{"formula": "CaMnTeO6", "sg": "P312", "xc": "r2SCAN+U", "ΔE to next VB (same spin) [eV]": 0.01}
{"formula": "PaBr2Cl", "sg": "Imm2", "xc": "r2SCAN+rVV10", "ΔE to next VB (same spin) [eV]": 0.37}
{"formula": "Mn2Cr3O12", "sg": "P21/c", "xc": "r2SCAN+U", "ΔE to next VB (same spin) [eV]": 0.00}
{"formula": "Na2MnSe2", "sg": "Ibam", "xc": "r2SCAN+rVV10", "ΔE to next VB (same spin) [eV]": 0.12}
{"formula": "Na3Tl3CrO8", "sg": "R-3m", "xc": "r²SCAN", "ΔE to next VB (same spin) [eV]": 0.03}
{"formula": "KLi2CeI6", "sg": "R3", "xc": "r2SCAN+U", "ΔE to next VB (same spin) [eV]": 0.45, "energy separation between the spin-up and spin-down valence-band maxima [eV]": 0.45}
{"formula": "cotunnite-type EuCl2", "xc": "r2SCAN+rVV10", "ΔE to next VB (same spin) [eV]": 0.00}
{"formula": "Sr2MnTaO6", "sg": "I4/mmm", "xc": "r2SCAN+U", "ΔE to next VB (same spin) [eV]": 1.64}
{"formula": "MnAu2F8", "sg": "P21/c", "xc": "r2SCAN+U", "ΔE to next VB (same spin) [eV]": 0.00}
{"formula": "Ba2AgPuO6", "sg": "I4/m", "xc": "r²SCAN", "ΔE to next VB (same spin) [eV]": 0.00}
{"formula": "Cs2RbMn2Cl7", "sg": "I4/mmm", "xc": "r2SCAN+U+rVV10", "ΔE to next VB (same spin) [eV]": 0.00}
{"formula": "K4(O2)Br3", "sg": "C2/c", "xc": "r2SCAN+rVV10", "ΔE to next VB (same spin) [eV]": 0.00, "energy separation between the spin-up and spin-down valence-band maxima [eV]": 0.45}